MgCuPd2 (space group P4/mmm) was studied in rSCAN, where its mean magnitude of the group velocity on the Fermi surface equals 7.955 10⁵ m/s.

Within DFT-PBEsol, Ga2Zr (space group No. 191) (+3% [0001]/[11-20] shear strain) (remark: doubtful) is found to have a mean magnitude of the group velocity on the Fermi surface of 4.768 10⁵ m/s.

Within SG4, Ag2CuSn (space group No. 38) (remark: doubtful) is found to have a mean magnitude of the group velocity on the Fermi surface of 10.27 10⁵ m/s.

Within DFT-PBEsol, CaCuLaNi (space group No. 38) (remark: doubtful) is found to have a mean magnitude of the group velocity on the Fermi surface of 3.428 10⁵ m/s.

AuEuGe (space group No. 187) was studied in DFT-r2SCAN, where its mean magnitude of the group velocity on the Fermi surface equals 1.659 10⁵ m/s, its spin polarization ratio near the Fermi energy equals 79.40 % and its largest local magnetic moment (spin contribution) equals 6.449 μ_B.

Within MS2, Au2RhSc (space group No. 123) (remark: doubtful) is found to have a mean magnitude of the group velocity on the Fermi surface of 4.706 10⁵ m/s.

AuInSb2 (space group No. 65) was studied in optB88-vdW (remark: doubtful), where its mean magnitude of the group velocity on the Fermi surface equals 7.020 10⁵ m/s.

Within WC, LaNi2Si (space group R-3m) is found to have a mean magnitude of the group velocity on the Fermi surface of 4.194 10⁵ m/s.

L1₂-ordered AgPt3 ([001] axis strained uniaxially by -0.8%) was studied in v2-sregTM, where its mean magnitude of the group velocity on the Fermi surface equals 4.271 10⁵ m/s.

Within LDA (VWN), InBi (space group P4/nmm) (remark: doubtful) is found to have a mean magnitude of the group velocity on the Fermi surface of 6.410 10⁵ m/s.

ZrS (space group P4/nmm) (+0.8% biaxial strain in the (110) plane) was studied in optB88-vdW (remark: doubtful), where its mean magnitude of the group velocity on the Fermi surface equals 4.513 10⁵ m/s.

Ga2InSn (space group No. 225) was studied in DFT-r2SCAN, where its mean magnitude of the group velocity on the Fermi surface equals 13.34 10⁵ m/s, its polarization-averaged intraband plasma energy equals 10.68 eV and its direction-averaged ρλ equals 6.687 10⁻¹⁶ Ω m².

Zr2C (space group P-3m1) was studied in DFT-r2SCAN (remark: doubtful), where its mean magnitude of the group velocity on the Fermi surface equals 3.271 10⁵ m/s.

Within DFT-HSE06, BaRhZn2 (space group No. 166) (remark: doubtful) is found to have a mean magnitude of the group velocity on the Fermi surface of 5.314 10⁵ m/s.

CuGaSc2 (space group No. 123) was studied in r²SCAN+rVV10 (remark: doubtful), where its mean magnitude of the group velocity on the Fermi surface equals 3.612 10⁵ m/s.

Within LDA (VWN), CaRuAs (space group P-6m2) (remark: doubtful) is found to have a mean magnitude of the group velocity on the Fermi surface of 3.406 10⁵ m/s.

Ag2CuW (space group No. 123) was studied in DFT-PBEsol (remark: doubtful), where its mean magnitude of the group velocity on the Fermi surface equals 4.437 10⁵ m/s.

GaSi2Y (space group No. 123) (same cell size and shape as YGaAl2) was studied in r²SCAN+rVV10 (remark: doubtful), where its mean magnitude of the group velocity on the Fermi surface equals 7.550 10⁵ m/s.

Within OFR2, Au3Ni (space group No. 123) (remark: doubtful) is found to have a mean magnitude of the group velocity on the Fermi surface of 4.313 10⁵ m/s.

TaPd (space group P4/nmm) (-3% biaxial strain in the (001) plane) was studied in HISS (remark: doubtful), where its mean magnitude of the group velocity on the Fermi surface equals 6.770 10⁵ m/s.

Within r²SCAN+rVV10, AlMo2Ni (space group No. 65) is found to have a mean magnitude of the group velocity on the Fermi surface of 4.342 10⁵ m/s, a spin polarization ratio near the Fermi energy of -19.32 % and a largest local magnetic moment (spin contribution) of 0.358 μ_B.

AuSbSn (space group No. 216) was studied in DFT-HSE06, where its mean magnitude of the group velocity on the Fermi surface equals 7.266 10⁵ m/s.

BaNi (space group No. 194) was studied in optB86b-vdW (remark: doubtful), where its mean magnitude of the group velocity on the Fermi surface equals 2.137 10⁵ m/s.

Within DFT-HSE06, MgZn (space group No. 166) (remark: doubtful) is found to have a mean magnitude of the group velocity on the Fermi surface of 10.22 10⁵ m/s.

Within DFT-r2SCAN, Ba2CaSr (space group No. 65) (remark: doubtful) is found to have a mean magnitude of the group velocity on the Fermi surface of 2.452 10⁵ m/s.

Within HISS, NiPdSc2 (space group No. 123) is found to have a mean magnitude of the group velocity on the Fermi surface of 7.930 10⁵ m/s.

MoAu (space group Cmme) (on the lattice of NbAu) was studied in DFT (LDA), where its mean magnitude of the group velocity on the Fermi surface equals 4.701 10⁵ m/s.

AgAuSn2 (space group No. 123) was studied in r²SCAN+rVV10+SOC (remark: doubtful), where its mean magnitude of the group velocity on the Fermi surface equals 8.873 10⁵ m/s.

Within DFT-PBEsol, AuRhZnZr (space group No. 119) is found to have a mean magnitude of the group velocity on the Fermi surface of 1.903 10⁵ m/s, a polycrystalline shear modulus in the Voigt-Reuss-Hill approximation of 44.07 GPa, a VRH-averaged elastic modulus E of 122.0 GPa, an elastic stiffness c11 of 195.5 GPa, an elastic stiffness c12 of 177.1 GPa and an elastic stiffness c13 of 142.3 GPa.

Within DFT-r2SCAN, Hf2LaNi (space group No. 123) (remark: doubtful) is found to have a mean magnitude of the group velocity on the Fermi surface of 2.832 10⁵ m/s.

La2NiPd (space group No. 123) was studied in rSCAN (remark: doubtful), where its mean magnitude of the group velocity on the Fermi surface equals 4.304 10⁵ m/s.

La2Sc (space group No. 139) was studied in DFT-HSE06 (remark: doubtful), where its mean magnitude of the group velocity on the Fermi surface equals 3.547 10⁵ m/s.